| compound | space group | system | functional | result |
|---|---|---|---|---|
| ThNiAl | P31m | - | PBEsol | N(E) within ~0.4 eV of EF 0.618 states/eV per atom |
| CoCu2 | P-6m2, hexagonal | - | HSE06 | net magnetization 0.6 Bohr magnetons per atom |
| In5N3As2 | R-3m | P substituting for N (site 1 of 2), 16.7% P | PBEsol | N(E) within ~0.4 eV of EF 0.291 states/eV per atom |
| TiAu3Zn2 | P4/mmm, tetragonal | (110) facet, 4.3 Å thick | r²SCAN | net magnetization 0.3 Bohr magnetons per atom |
| Mg4In3Ga | P4/mmm | (110) surface, 11.3 Å film | PBEsol | workfunction 4.0 eV |
| ordered Mg0.125Zn0.875O | R3m, rhombohedral | Cu substituting for Zn (site 1 of 7), 1/21 substitution | PBEsol+U | total magnetic moment per cell 1 μB; maximum local spin moment 0.676 μB |
| BaGaTaO5 | C2/c, monoclinic | - | r2SCAN+D3(BJ) | me* 0.71 m0 |
| In8SeS7 | Pm | Cl substituting for S (site 4 of 7), 1 in 14 | r²SCAN | energy of substitution 0.5 eV |
| In3Ga3PAs5 | Pm, monoclinic | neutral In-on-Ga antisite defect (site 2 of 3), 24-site supercell, all Δμ = 0 relative to the elemental phases | r²SCAN | energy of formation 0.2 eV |
| Pt2CuIn4 | R-3m, rhombohedral | (10-11) facet, 11.0 Å thick | r²SCAN | average distance from each atom to its closest neighbor 2.650 Å; extent of the slab's atomic coordinates along the surface normal 9.310 Å; min. internuclear distance 2.544 Å |
| Al5NP4 | I-4, tetragonal | neutral P vacancy defect, 30-atom supercell | PBEsol+D3(BJ) | total magnetic moment per cell 0.978 μB; maximum local spin moment 0.059 μB |
| Al2MnWO8 | Cmmm, orthorhombic | neutral Al-on-W antisite defect, 48-atom supercell | HSE12 | calculated largest energy gap near the Fermi level 0.765 eV; calculated E_LUMO − E_HOMO 0.384 eV; total magnetic moment per cell 9 μB; maximum local spin moment 3.002 μB |
| Pt4Cu | I4/m, tetragonal | (110) facet, 4.3 Å thick | LDA | workfunction 5.8 eV |
| PdS | P42/mmc | (101) surface, 9.1 Å film | HISS | ionisation energy 6.5 eV |
| WRu3Si2 | P4/mmm | (101) surface, 11.0 Å film | r2SCAN+SOC | N(E) within ~0.2 eV of EF 0.512 states/eV per atom |
| Y3Ag2In | P4/mmm | (110) surface, 10.2 Å film | r²SCAN | average distance from each atom to its closest neighbor 3.049 Å; extent of the slab's atomic coordinates along the surface normal 8.033 Å; min. internuclear distance 2.961 Å |